Simulation summary

## GeSiN2O, (100) film, about 10 Å thick (on the ordered crystal's own axes), with As for the outermost N
PBE0@PBE results
calculated band gap: 3.06 eV

## Si3GeO8 [Immm]
DFT (PBE) results
remark: doubtful: it includes the strain energy of another functional's geometry
energy of mixing from SiO2 and GeO2 in the P42/mnm structure: 21.20 meV/atom

## beta-tin nitride, (0001) surface, 8.7 Å slab
PET-OMAD-S+D3(BJ) (machine-learned potential) results
surface energy: 1.94 J/m²

## InGaS2 [P3m1], sheet, 3 layers
PBE+D3(BJ) results
remark: doubtful
ionization potential: 5.72 eV

## indium arsenide, iron at the indium position (FeIn), substituted fraction x = 1/16
r2SCAN meta-GGA results
largest spin moment on one atom: 3.425 μB

## VOCl [Pmmn], sheet, 2 layers
r2SCAN+D3(BJ) results
calculated band gap: 0.19 eV
observed: bulk VOCl (Pmmn): band gap = 2.0 eV (bulk)

## NaKCl2 [Cmcm]
DFT (PBEsol) results
energy of formation: -1.75 eV per atom

## ZnCd2S3 [Imm2], neutral vacancy on the cadmium sublattice (VCd), 30-atom supercell, referenced to the pure elements
vdW-DF-cx results
remark: doubtful: it includes the strain energy of another functional's geometry
defect formation energy: 3.95 eV